HISS run on NbMo₄ (space group Fmmm, orthorhombic), (010) slab, 9.0 Å film finished: computed electronic band gap = 0.0 eV
r2SCAN+D3(BJ) run on AgBiW₂O₈ (space group C2/m, monoclinic), neutral V_O defect (site 2 of 5), 24-atom cell, from the pure elements (remark: doubtful: it includes the strain energy of another functional's geometry) finished: energy of formation = 4.5 eV
HSE06 run on NaTl₂CrCl₆ (space group P3̄m1, trigonal) finished: net spin moment = 0.3 Bohr magnetons per atom
LDA run on Sc₄Ir₂Au (space group R3̄m, rhombohedral), Nb_Sc defect (11-fold site), 1 in 16 finished: DOS near EF (about ±0.4 eV) = 0.630 states/eV per atom
PBEsol run on CdHg₂Se₂Te (space group Cmc2₁, orthorhombic), (100) slab, 13.2 Å film finished: electron affinity = 4.6 eV
HSE06 run on Sr3RuFe2O9 (space group P-3m1), Ir substituting for Fe, 1 in 6 finished: total spin magnetic moment of the cell = 34 μB, largest local spin magnetic moment μ_spin = 4.035 μB
r²SCAN run on Ca₂PdIn (space group P4/mmm, tetragonal), (110) slab, 9.9 Å film finished: γ_surf = 0.7 J m⁻²
r²SCAN run on FeCoNi₂ (space group P3̄m1, trigonal), neutral V_Fe defect, 36-atom cell finished: mean outward relaxation of the nearest neighbours around the defect = -0.042 Å, maximum host-atom displacement Δr_max = 0.060 Å
r2SCAN+SOC run on HfSn₂S₃Se₃, neutral Sn_S defect (next to 3 Sn) in a sheet, 27-atom cell, from the pure elements (remark: doubtful: it includes the strain energy of another functional's geometry) finished: energy of formation = 1.6 eV
HSE06 run on Zr₁₀Ga₆N (space group P3̄1m, trigonal), (101̄1) slab, 8.7 Å film (remark: doubtful: it includes the strain energy of another functional's geometry) finished: γ_surf = 1.9 J m⁻²
r²SCAN run on MnFeCo₃Ni₃ (space group Pmmm, orthorhombic), Cu_Mn defect, 1 in 4 finished: DOS near EF (about ±0.4 eV) = 0.735 states/eV per atom, spin polarization ratio near the Fermi energy = -60.05 %, total spin magnetic moment of the cell = 52.11 μB, largest local spin magnetic moment μ_spin = 3.521 μB
optB88-vdW run on CaO2 (space group Immm), (001) surface, 9.1 Å film finished: E_vac − E_VBM = 4.2 eV
HSE12s run on Rh₂Cu (space group P3̄m1, trigonal), neutral V_Rh defect, 27-atom cell finished: DOS near EF (about ±0.4 eV) = 0.717 states/eV per atom
HSE06 run on SrSn₂Se₃ (space group Pmc2₁, orthorhombic) finished: formation enthalpy = -0.9 eV atom⁻¹
HSE06 run on anticotunnite Li₂S finished: a = 6.261 Å, b-axis lattice constant = 3.786 Å, unit-cell edge length c = 7.199 Å, ρ = 1.788 g/cc, mean nearest-neighbour distance = 2.414 Å, closest atom–atom distance = 2.392 Å [experiment: Li2S (Fm-3m): density 1.66 g/cm³]
PBEsol run on AgInBi (space group Immm, orthorhombic), (100) slab, 8.3 Å film finished: γ_surf = 0.7 J m⁻²
PBEsol run on MgZrPtPd (space group F4̄3m, cubic), (110) slab, 11.4 Å film (remark: doubtful) finished: DOS near EF (about ±0.2 eV) = 0.634 states/eV per atom
DSH run on In₃Al₂P₃Sb₂ (space group Cm, monoclinic), N_P defect (site 3 of 3), 1 in 9 finished: computed width of the largest electronic gap close to EF = 0.726 eV, computed occupied-unoccupied gap = 0.726 eV
r2SCAN+SOC run on Mg₅Au₄Ge (space group P4/mmm, tetragonal), (101) slab, 9.5 Å film (remark: doubtful: it includes the strain energy of another functional's geometry) finished: γ_surf = 1.1 J m⁻²
MS-PBEl run on Sn₃Ge₃Si₅C (space group Cm, monoclinic) finished: DOS near EF (about ±0.4 eV) = 0.087 states/eV per atom
PBEsol run on MgNi₂P₂ (space group I4/mmm, tetragonal), Pt_Ni defect, 1 in 10 finished: substitution energy = 0.5 eV
r2SCAN+rVV10 run on FeAlGe (space group P4/nmm, tetragonal) finished: atomic volume = 14 Å3/atom
r²SCAN run on Ca₃Zn (space group Pnma, orthorhombic), (010) slab, 9.9 Å film finished: workfunction = 2.6 eV
vdW-DF-C09 run on ReO3-type WO₃ finished: bulk modulus B = 250 GPa [experiment: WO3 (P21/c): bulk modulus 27 GPa]
LMBJ run on Al₃BP₃As (space group Pmm2, orthorhombic), Sn_P defect (next to 2 Al and 2 B), 1 in 12 finished: total spin magnetic moment of the cell = 1 μB, largest local spin magnetic moment μ_spin = 0.279 μB
PBEsol run on AuAg₁₄Zn (space group Amm2, orthorhombic), neutral Hᵢ defect, 32-atom cell, from the pure elements finished: energy of formation = 0.5 eV
PBEsol run on Mn₄Ru₄Rh₄SiGe₃ (space group P4̄3m, cubic) finished: formation enthalpy = -0.4 eV atom⁻¹
LDA run on V₂TiMoS₈ (space group Pmm2, orthorhombic) finished: DOS near EF (about ±0.4 eV) = 0.547 states/eV per atom, spin polarization ratio near the Fermi energy = 9.92 %, largest local spin magnetic moment μ_spin = 0.725 μB
r²SCAN run on TaSi₂ (space group P3₁12, trigonal) finished: a = 4.781 Å, unit-cell edge length c = 6.560 Å
LDA run on Ca₃Mg₂Al₇, slab model of the (100) surface, about 14 Å thick (on the ordered crystal's own axes), with Cd for the outermost Al (remark: doubtful: a label or description may not fit the structure that was computed) finished: workfunction = 3.6 eV
PBEsol+DMFT run on Fe₂IrCo₅ (space group I4/mmm, tetragonal), neutral V_Fe defect, 32-atom cell finished: largest persistent d-electron local moment in the paramagnet = 2.470 μB, largest instantaneous d-shell moment m_inst = 2.725 μB
MS-B86bl run on LaRhPdGa₂ (space group I4̄m2, tetragonal), Ag_Pd defect, 1 in 5 (remark: doubtful: it includes the strain energy of another functional's geometry) finished: substitution energy = 1.4 eV